With r2SCAN+U+rVV10, we obtain for a Cs₃CoCl₅(110) slab (I4/mcm, No. 140) (half a layer of Cs₂Cl₂ termination above Cs) a site-projected magnetic moment of the outermost Co atoms of 2.57 μB.
With r2SCAN+U, we obtain for the (10-1) surface of NaCr3O8 (C2/m) (ending in 2 O over 2 O and Cr) a site-projected magnetic moment of the outermost Cr atoms of 0.05 μB.